First-principles data

[HSE] LaZr2Ir2 in I4/mmm, No. 139: density of states N(E) averaged over approximately E_F ± 0.4 eV = 0.642 states/eV per atom
[SOGGA] Ti8C3P2N3 in P-3m1, No. 164: density of states N(E) averaged over approximately E_F ± 0.4 eV = 0.337 states/eV per atom, Voigt–Reuss–Hill shear modulus = 163.1 GPa, VRH-averaged elastic modulus E = 399.9 GPa, elastic tensor component C11 = 417.7 GPa, elastic tensor component C12 = 135.6 GPa, elastic tensor component C13 = 160.3 GPa
[r²SCAN] Cs4O5At in I4, No. 79, neutral interstitial O (O_i), 30-atom cell (remark: doubtful: the average over energy may be far from the value at the Fermi level itself, and can even change the other way): density of states N(E) averaged over approximately E_F ± 0.4 eV = 0.373 states/eV per atom
[GGA-PBEsol] HfNi2Si2 in I4/mmm: density of states N(E) averaged over approximately E_F ± 0.4 eV = 0.557 states/eV per atom